Computed values

[r²SCAN] amorphous In-Ga oxide (In:Ga = 1:2), In atom (bonded to 5 O; 3.87 Å from the defect) at an O vacancy holding one H (charge -1; as H on metal; the missing O was bonded to 3 Ga; nearest metals Ga at 1.6 Å, In at 2.2 Å, Ga at 2.3 Å, Ga at 2.9 Å and Ga at 3.4 Å) (remark: such values missed their lab check, which had only other elements; a learned potential made the glass; metals trap two of the electrons, and in HSE06 such forms are almost never as stable as charge +1; the sign means little, as η is near 1): ¹¹⁵In C_Q = 311 MHz, ηQ = 0.93
[PBEsol ΔSCF on HSE06 geometries] epitaxial Al0.25Ga0.75N on GaN(0001) with no misfit strain relaxation, Al atom (bonded to 3 N at 1.81 Å; 2.4 Å from the defect's centre; 6.0 Å into the Al0.25Ga0.75N from the interface at the N face (000-1) of GaN) at an N vacancy (charge +3; 6.1 Å into the Al0.25Ga0.75N from the interface at the Ga face (0001) of GaN) in a stack (remark: atoms' shifts narrowly missed their lab check; one small model of the interface; the alloy is an ordered stand-in; a final state kept from drawing electrons into an empty level; the frozen core made Al's shifts 12% off in test molecules): Al 2p core-level shift relative to the mean binding energy inside defect-free Al0.25Ga0.75N = 1.60 eV, Al 2p initial-state shift with respect to the average binding energy in the interior of the Al0.25Ga0.75N without the defect = 1.69 eV, core-hole screening term in the aluminum 2p photoemission shift from the mean line inside the Al0.25Ga0.75N before the defect is introduced = -0.09 eV
[r²SCAN+rVV10] a free-standing (010) film of 6 cation layers cut from polar orthorhombic (Pca21) HfO2, polar axis c, with 2 NH3 taken up on each face per 26 Å² cell (remark: not checked against measurements; the lowest empty level may be a vacuum state; sensitive to the arrangement of H; the k-mesh can miss a band edge): EA (average of both surfaces) = 0.45 eV
[harmonic transition-state theory on RPBE//rev-vdW-DF2] the reaction Al(N(CH3)2)3* → Al(N(CH3)2)2* + N(CH3)2* on Al-terminated θ-CuAl2(001) precovered with 2.2 Me-amd per nm², 1.83 nm² cell, Me-amd: N,N'-dimethylacetamidinate (remark: the layer rearranges into a higher form than its reference, and a lower one may exist; the layer has a lower arrangement that the search missed; may be too fast, as any rise to the separated fragments isn't counted; the reactant is unbound in this method, so this means little): log10 kf(200 °C) in s⁻¹ = 0.3, log10 kf(300 °C) in s⁻¹ = 2.6, log10 kf(400 °C) in s⁻¹ = 4.2
[r²SCAN with HSE06 band edges] InAl3As4 [P-43m], interstitial C, an ordered alloy (remark: a lower state may be missing): (+1/0) donor level above the valence band = 0.91 eV, (+1/0) donor level below the conduction band = 1.24 eV, (0/−1) acceptor level above the valence band = 1.25 eV, (0/−1) acceptor level below the conduction band = 0.90 eV
[rev-vdW-DF2] adsorbed SiCl2F2 on the mixed Ru/Si-terminated (110) surface of CsCl-type RuSi with a precoverage of 12.3 F atoms per nm², 0.97 nm² surface supercell (remark: the surface itself rearranges; the layer rearranges into a lower form than its reference; the layer has a lower arrangement that the search missed; may include a further rebuilding of the surface): longest F-Si bond length in the adsorbate = 1.60 angstrom, longest Si-Cl bond length in the adsorbate = 2.02 angstrom
[ωB97X-D3(BJ)] the gas-phase reaction HfI4 + cyclo[OSiH2OSiH2OSiH2OSiH2] → Hf(OSiH2OSiH2OSiH2OSiH2I)I3, second reactant: a molecular model of a siloxane ring of four Si; surface modeled: silica (remark: the new group bends back onto the metal, which a surface may not allow): hafnium–iodine distance across the broken bond in the product = 5.47 angstrom, Mayer bond order (MBO) of the cleaved Hf–I bond in the product = 0.00
[HSE] missing O atom with H added, near the boundary of amorphous HfO2 on amorphous SiO2, 2.0 Å from interface 1 on the amorphous HfO2 side (remark: one site in one model; the defect moves or rebonds away from this site; a lower structure may be missing; not checked against measurements): E_bind (> 0 if bound) relative to interstitial H 3.8 Å into amorphous HfO2, EF at mid-gap (a-HfO2) = -0.84 eV
[TASK] N_O near the a-HfO2/a-InGaZn4O7 interface, 3-coordinated site (all Hf) in amorphous HfO2, 1.7 Å away from interface 2 (remark: one site in one model; a metastable level in HSE06; includes a wider rearrangement of the stack; the same calculation in HSE06 missed its lab check): (0/-1) charge transition level above the a-InGaZn4O7 VBM = 0.91 eV
[LAK on r²SCAN geometries] In-Ga-Zn oxide (amorphous, 1:4:1 metal atomic ratio), O atom (bonded to 1 In and 2 Ga; 2.62 Å from the defect) at interstitial H (charge +1; as a hydroxyl; nearest metals Ga at 2.5 Å, Ga at 2.5 Å, Ga at 2.8 Å, Ga at 2.8 Å and In at 3.0 Å) (remark: such values missed their lab check; a learned potential made the glass): ¹⁷O quadrupolar coupling constant C_Q = 4.95 MHz
[GGA-PBEsol] bare W(110), band of the C-O stretch of O bonded to C and W (mixed with the umbrella of CH3 bonded to C; the lower in wavenumber of 2 such; 2 modes per cell) at the reacting site after the step Ru(dmbd)(CO)3 → Ru(dmbd)(CO)2* + CO* (dmbd = 2,3-dimethylbutadiene), 1.1 nm² cell (remark: such values missed their lab check in r2SCAN+rVV10; the product may have lower forms): intensity-weighted mean harmonic frequency = 1347 1/cm
[HSE06-D3(BJ)//r²SCAN+rVV10] bare rutile TiO2(110), reaction Ti(SCH3)2* + CH3SH(g) → Ti(SCH3)3* + H* (on O) at a top Ti atom (originally bonded to 5 O), 1.15 nm² cell (remark: not checked against measurements; a state may be metastable; sensitive to the slab's thickness): energy of reaction for ligand uptake = -0.49 eV
[r²SCAN] non-crystalline Ga-Zn oxide of metal composition Ga:Zn = 2:1, Zn atom (with a share of the trapped electrons; neighbours O at 1.93, 1.97 and 2.16 Å; nearest metal Ga at 2.37 Å; 4.59 Å from the defect) at an O vacancy holding one H (charge -1; as H on metal; the missing O was bonded to 2 Ga and 1 Zn; nearest metals Zn at 1.8 Å, Ga at 1.8 Å, Ga at 2.4 Å, Ga at 3.0 Å and Ga at 3.2 Å) (remark: not checked against measurements; a learned potential made the glass; it may ionize in a larger cell; metals trap two of the electrons; without the cell's charged background, about 0.2 eV higher per unit of positive charge; with the core hole its sign may differ): initial-state Zn 1s core-level binding energy shift relative to the Zn average in the defect-free film = 0.12 eV, initial-state contribution to the Zn 1s binding energy shift, referenced to the same atom with no defect present = 0.61 eV
[HSE] α-aluminum oxide, complex formed by a C substitutional on Al and a Cl substitutional on O, charge +1, spin 1/2, about C1 symmetry, nucleus: O with 1 C at 1.40 Å and 3 Al at 1.95 to 2.18 Å, 1.4 Å from the atom with the most spin: isotropic hyperfine interaction with the oxygen-17 nucleus = -24.5 MHz, anisotropic ¹⁷O hyperfine coupling constant b (A∥ = a + 2b) = -9.92 MHz, electric quadrupole interaction constant eQV_zz/h of O-17 = -9.21 MHz, quadrupolar asymmetry parameter ηQ = 0.23, N↑ − N↓ in the atom's Voronoi cell = 0.049 electrons, PAW-sphere s spin population of the atom = 0.003 electrons
[DD-PBE0 on HSE06 geometries] wurtzite AlN [P63mc], C on N's site next to Y on Al's site, charge 0, spin 1/2, about C3v symmetry, nucleus: C with 3 Al at 1.94 Å and 1 Y at 2.22 Å, part of the defect and with the most spin: ¹³C isotropic hyperfine parameter a_iso = 44.4 MHz, dipolar part of the ¹³C hyperfine interaction, (A∥ − A_iso)/2 = 62.4 MHz, N↑ − N↓ in the atom's Voronoi cell = 0.697 electrons
[r²SCAN] Cu on Ga's site with added H near the interface of amorphous SiO2 on amorphous InGaZnO4, 2.8 Å into the amorphous InGaZnO4 from interface 1 (remark: one site in one model; one charge is only metastable; the glass itself may hold the carrier; involves a charge at which the stack's own anions bond to each other; not checked against measurements): (+2/+1) charge transition level above the a-InGaZnO4 VBM = -0.12 eV
[r²SCAN] (11-22)[1-100] symmetric tilt boundary in hexagonal close-packed Ru, elongated normal to the grain boundary at 0 K with transverse dimensions constrained, 44-site bicrystal of least width 4.7 Å, boundaries separated by 13 Å, 450 eV plane-wave cutoff, strain based on the clean bicrystal's length, positive values tensile: normal stress under 0% tensile strain = 0.0 GPa, normal stress under 3% tensile strain = 15.6 GPa, normal stress under 6% tensile strain = 27.3 GPa, normal stress under 9% tensile strain = 35.7 GPa, normal stress under 12% tensile strain = 37.5 GPa
[LAK ΔSCF on r²SCAN geometries] non-crystalline In-Ga oxide of metal composition In:Ga = 2:1, O atom (neighbours In at 2.03 Å (which has 5 O), Ga at 2.08 Å (5 O), In at 2.26 Å (6 O), In at 2.33 Å (6 O); 2.65 Å from the defect) at an O vacancy holding one H (charge -1; as H on metal; the missing O was bonded to 2 In and 1 Ga; nearest metals Ga at 1.8 Å, In at 2.0 Å, In at 2.4 Å, In at 3.4 Å and In at 3.5 Å) (remark: not checked against measurements; a learned potential made the glass; it may ionize in a larger cell; metals trap two of the electrons, and in HSE06 such forms are almost never as stable as charge +1; includes a lasting rearrangement of the glass; without the cell's charged background, about 0.2 eV higher per unit of positive charge): O 1s core-level binding energy shift relative to the O average in the defect-free film = -0.21 eV
[r²SCAN+rVV10] α-cristobalite SiO2(101) with a single-silanol surface concentration of 4.9 × 10¹⁴ cm⁻², reaction In-O-H* + GaMe3 → In-O-GaMe2* + CH4 (next cycle's ligand exchange; following O-H* + InMe3 → O-InMe2* + CH4 and then O-InMe2* + H2O → O-InMe(OH)* + CH4 and then O-InMe(OH)* + H2O → O-In(OH)2* + CH4; the grafted In is bonded to one O and one OH of the surface), 1.63 nm² surface cell (remark: the saddle covers only a later part of the step; the starting surface has a lower form): TS bond length of the new H-C bond = 1.41 angstrom, TS bond length of the new Ga-O bond = 1.86 angstrom, TS bond length of the scissile O-H bond = 1.25 angstrom, TS bond length of the scissile Ga-C bond = 4.33 angstrom, lower bound on the imaginary frequency of the transition state = 1396 1/cm
[LAK on r²SCAN geometries] amorphous In-Ga-Zn oxide (In:Ga:Zn = 2:1:3), Zn atom (bonded to 4 O; 3.56 Å from the defect) at an O vacancy holding one H (charge +1; as H on metal; the missing O was bonded to 2 In and 1 Ga; nearest metals In at 2.1 Å, In at 2.3 Å, Ga at 2.7 Å, Zn at 3.0 Å and Ga at 3.2 Å) (remark: such values missed their lab check; a learned potential made the glass; includes a lasting rearrangement of the glass): QCC C_Q for Zn-67 = 22.6 MHz
[PBE0-D3(BJ)/SMD//B3LYP-D4 with 12 explicit outer waters] dissociation of aqueous [Zr(C2O4)2(H2O)4] into H⁺ and [Zr(C2O4)2(OH)(H2O)3]⁻, ligand, in any protonation state: oxalate (remark: the same calculation in ωB97M-V/SMD missed its lab check; the method's mean absolute error on like measurements is 2.2 log units): −log₁₀ Ka (T = 25 °C) = 3.9
[r²SCAN+rVV10 on rev-vdW-DF2 geometries] bare (10-10) surface of GaN, ordered monolayer of the phosphonic acid C12H24F3O3P (R-PO(OH)2 → RPO3H* + H*, R = 12,12,12-trifluorododecyl, H* on a surface anion), Γ = 3.04 molecules nm⁻², 1/cell (remark: not checked against measurements; protons moved, so the layer isn't quite the equation's product): SAM formation energy per molecule vs the unfunctionalized surface and gas-phase precursor (negative if exothermic) = -6.49 eV
[r²SCAN] hexagonal boron nitride, complex formed by an Al substitutional on B and a C substitutional on B, at the measured lattice, charge -1, atom: Al with 3 N at 1.81 to 1.87 Å and 1 B at 2.18 Å, part of the defect: Al Bader charge q (ground state) = 2.23 e
[HSE06 on r²SCAN+rVV10 geometries] h-BN-like ZnO with 8.33% Ca substitution on the cation sublattice, layers constrained to be planar, lattice-matched in plane to wurtzite (0001), biaxially strained by +3%, one SQS supercell (Zn44Ca4O48) (remark: not checked against measurements): relative energy with respect to the wurtzite film = 128.6 meV per formula unit
[r²SCAN+rVV10 on rescaled r²SCAN geometries] CoSi2 [Fm-3m], interstitial O, under 1 bar of O2, if no compound forms (remark: not checked against measurements; beyond the dilute limit, so only a formal value): log₁₀ solubility of O (O/host atomic ratio) at 100 °C = 11.5, log₁₀ solubility of O (O/host atomic ratio) at 400 °C = 4.8, log₁₀ solubility of O (O/host atomic ratio) at 800 °C = 1.9
[DD-PBE0 on HSE06 geometries] zinc-blende GaAs [F-43m], Si on As's site next to a vacancy of As, charge +1, spin 1/2, about Cs symmetry, nucleus: Ga with 4 As at 2.45 to 2.48 Å, 4.03 Å from the atom with the most spin (remark: this charge is never the stable one): N↑ − N↓ in the atom's Voronoi cell = 0.016 electrons
[ωB97X-D3(BJ)] product complex of the gas-phase protolysis Ru(MeCp)2 + N2H4 → Ru(NH2NH)(MeCp) + MeCpH, singlet; MeCpH: 1-methylcyclopentadiene: separation of the hydrogen and carbon atoms between which the reaction forms a bond = 1.10 angstrom, Mayer bond order (MBO) of the H–C bond created during the reaction = 0.93
[r²SCAN] 4H-SiC [P63mc], B on Si's site next to Ga on Si's site, 4H polytype, charge 0, C1 symmetry, atom: the defect's B, with 3 C as neighbours: on-site force constant along the stiffest axis (all other atoms fixed) = 20.4 eV/Å², on-site force constant along the intermediate principal axis (all other atoms fixed) = 17.4 eV/Å², smallest eigenvalue of the on-site force-constant matrix with all other atoms held fixed = 7.09 eV/Å²
[r²SCAN+rVV10 with HSE06 band edges] CdI2-type hafnium disulfide, La substitutional on Hf (remark: not converged with the cell's size; a charge may not be stable; less sure for a partly filled d or f shell; this method missed its lab check): (+3/−1) transition level above the valence band = 0.18 eV
[PBEsol on HSE06 geometries] SiO2/4H-SiC(1-100) interface, interstitial C (charge 0; 1.0 Å into the amorphous SiO2 from the interface; nearest its centre are C at 0.0 Å, O at 1.1 Å and C at 1.3 Å) in a stack (remark: atoms' shifts narrowly missed their lab check; one small model of the interface; includes a wider rearrangement of the stack; atoms move off their sites): initial-state Si 2p BE shift due to the defect for the atom with the higher of 2 distinct values 3.5 Å from its center = 0.14 eV, change in initial-state C 1s binding energy caused by the defect at one atom 3.5 Å from its centre = -0.08 eV, change in initial-state O 1s binding energy caused by the defect at one atom 3.6 Å from its centre = 0.12 eV
[rev-vdW-DF2] clean Rh(111), band of the bend of SiH bonded to three Rh (2 modes per cell) at the reacting site after the step SiH2Cl* → SiH2* + Cl* (earlier: SiH2Cl2 dissociates at its bond to Cl), 1.0 nm² supercell (remark: such values missed their lab check in r2SCAN+rVV10; the product may have lower forms): intensity-weighted mean harmonic frequency = 472 1/cm
[RPBE//rev-vdW-DF2] SiH3N(CH3)2 on the Si-terminated tetragonal WSi2(112) surface at an initial W coverage of 18.5 atoms/nm², 1.24 nm² surface supercell (remark: the same calculation in rev-vdW-DF2 missed its lab check on clean surfaces; a pose with a barely broken bond is lower; an adsorbed state may be short-lived; it may split as it lands; the layer is metastable; it binds differently on the clean surface): adsorption energy difference from the bare surface (positive if weaker) = -2.45 eV